Computed values

[r2SCAN] InGaZnO₄ (amorphous, quench rate = 270 K/ps), O atom (bonded to 2 In and 2 Ga; to 2 In, 1 Ga and 1 Zn without the defect; 3.94 Å from the defect) at an O vacancy holding one H (charge -1; as H on metal; the missing O was bonded to 1 In, 1 Ga and 1 Zn; nearest metals Zn at 1.6 Å, In at 2.0 Å, Ga at 2.5 Å, Zn at 3.1 Å and Zn at 3.5 Å) (remark: not checked against measurements; a learned potential made the glass; it may ionize in a larger cell; metals trap two of the electrons, and in HSE06 such forms are almost never as stable as charge +1; includes a lasting rearrangement of the glass; without the cell's charged background, about 0.2 eV higher per unit of positive charge; with the core hole its sign may differ): initial-state O 1s core-level binding energy shift relative to the O average in the defect-free film = 0.01 eV, ΔE_B(O 1s, initial state) with respect to the same site in the defect-free cell = 0.34 eV